Computed values

At the r2SCAN + a Boltzmann size-effect model level, Zr₃Al [Pm3̄m] ((001) single crystal, in-plane transport perpendicular to [100], fully diffuse surface scattering (p = 0)) (remark: not checked against measurements; its bulk resistivity comes from a calculation that missed its lab check) shows a thin-film resistivity at 295 K and 5 nm thickness of 49.9 μΩ·cm, a thin-film resistivity at 295 K and 10 nm thickness of 42.7 μΩ·cm and a thin-film resistivity at 295 K and 20 nm thickness of 39.1 μΩ·cm.
At the PBEsol on rescaled r2SCAN geometries level, a freestanding [010]-oriented nanowire, 0.6 nm in diameter, of nickel monosilicide (NiSi) [Pnma] (wire stoichiometry Ni₄Si₄, 8 atoms in the 1D unit cell, temperature 300 K, axial current flow) (remark: not checked against measurements) shows a ballistic conductance at E − EF = -0.2 eV of 1.94 G₀, a ballistic conductance at E − EF = -0.1 eV of 2.76 G₀, a ballistic conductance at E − EF = +0.1 eV of 4.69 G₀ and a ballistic conductance at E − EF = +0.2 eV of 2.86 G₀.
According to ωB97M(2)//PBE0-D3(BJ), the gas-phase reaction SiMe(NMe2)3 + NH3 → Si(NH2)(NMe2)3 + CH4 has a 298 K reaction enthalpy of -67.3 kJ/mol.
At the r2SCAN+rVV10 level, the 8-formula-unit brookite TiO₂ cell containing 1 Pb in place of Ti and 1 vacant O site (most stable arrangement identified, P1 cell fully relaxed at 0 GPa) (remark: not checked against measurements; the brookite cell is partly reconstructed; the brookite cell's phonons weren't tested) shows an avg. bond distance for Pb of 2.439 Å, an effective co-ordination number of lead of 4.9, an avg. bond distance for Ti of 1.904 Å and an effective co-ordination number of titanium of 4.9.